DFT results

We ran PBEsol+DMFT on NiCo₅Mn₆ (#71) and found that its largest long-lived d-shell local moment in the paramagnetic state is 3.321 μ_B and its largest unscreened (instantaneous) d-shell local moment is 3.530 μ_B.
We ran PBEsol+DMFT on FeNi₃(110) surface (#123) (slab thickness = 3.5 Å) and found that its largest long-lived d-shell local moment in the paramagnetic state is 2.749 μ_B and its largest unscreened (instantaneous) d-shell local moment is 2.892 μ_B.
We ran PBEsol+DMFT on Mo substituting for Hf (next to 3 C and 3 N) in Hf2ZrC2N (P3m1) (1 in 8) and found that its largest long-lived d-shell local moment in the paramagnetic state is 0.243 μ_B and its largest unscreened (instantaneous) d-shell local moment is 1.764 μ_B.
We ran PBEsol+DMFT on PtRh₅Cr₆(001) surface (#71) (slab thickness = 11.2 Å) and found that its largest long-lived d-shell local moment in the paramagnetic state is 3.636 μ_B and its largest unscreened (instantaneous) d-shell local moment is 3.874 μ_B.
When NbYSi(001) surface (#139) (slab thickness = 15.5 Å) is calculated with PBEsol+DMFT, the largest long-lived d-shell local moment in the paramagnetic state is 0.105 μ_B, the largest unscreened (instantaneous) d-shell local moment is 1.725 μ_B and the quasiparticle mass renormalisation is 1.037.
We ran PBEsol+DMFT on RuSrBa₂O₅ (#71) and found that its largest long-lived d-shell local moment in the paramagnetic state is 1.238 μ_B, its largest unscreened (instantaneous) d-shell local moment is 1.841 μ_B and its quasiparticle mass renormalisation is 2.985.
When Fe3B2 (P4/mbm) is calculated with PBEsol+DMFT, the largest long-lived d-shell local moment in the paramagnetic state is 1.090 μ_B, the largest unscreened (instantaneous) d-shell local moment is 2.019 μ_B and the quasiparticle mass renormalisation is 2.659.
When a neutral Y-on-Mn antisite in YMn2Ge2 (I4/mmm) (25-atom cell) is calculated with PBEsol+DMFT, the largest long-lived d-shell local moment in the paramagnetic state is 3.064 μ_B and the largest unscreened (instantaneous) d-shell local moment is 3.336 μ_B.